DFT results

r2SCAN run on PbHfO3 (R-3) finished: magnetic moment per atom = 0.0 μB/atom
r2SCAN run on 2H-AuAlO2 (P63/mmc) finished: calculated density = 9.55 g/cc, cohesive energy per atom = 5.26 eV per atom
HSE06 run on orthorhombic NaLiCdTe2 (Cmc21) finished: calculated Eg^dir = 2.13 eV
PBEsol run on orthorhombic Ba2Cu3CoS4 (C222) finished: enthalpy of formation = -0.9 eV per atom
r2SCAN run on Ti3TcRu2 (Cmmm) finished: calculated density = 8.46 g/cc, E_hull (compound itself excluded from the hull) = -5 meV atom⁻¹, cohesive energy per atom = 6.25 eV per atom, electronic density of states at the Fermi level N(EF) = 0.36 per eV per atom
r2SCAN run on rhombohedral BaSr2(AsO4)2 (R-3m) finished: magnetic moment per atom = 0.0 μB/atom
r2SCAN run on La7PmBi7IO32 (P1), no spin finished: enthalpy of formation = -2.1 eV per atom
r²SCAN+U run on monoclinic NiV2O6 (C2/m) (remark: the magnetic order is undecided) finished: magnetic moment per atom = 0.2 μB/atom
r2SCAN run on triclinic Ca7Y8Mn8GeNb8O48 (P1) finished: calculated density = 5.15 g/cc, E_hull (compound itself excluded from the hull) = 31 meV atom⁻¹, cohesive energy per atom = 6.36 eV per atom
r2SCAN run on tetragonal CoIrGa2 (P4/mmm) finished: largest atom-resolved magnetic moment = 1.26 Bohr magnetons, Js = 0.00 T, magnitude of the spin polarisation P at the Fermi energy = 0.00 %, energy advantage of parallel spin alignment over the best alternative arrangement = -43.5 meV per magnetic atom
LDA against the same mixture relaxed again run on tetragonal RbKBa5Nb8O26 (P4/mmm), compare: mixture finished: E(compound) − E(competing-phase mixture) in DFT-LDA = 47 meV atom⁻¹
r²SCAN+D4 run on tetragonal FrLi3Al8Sb4Te8 (I-4m2) finished: enthalpy of formation = -0.6 eV per atom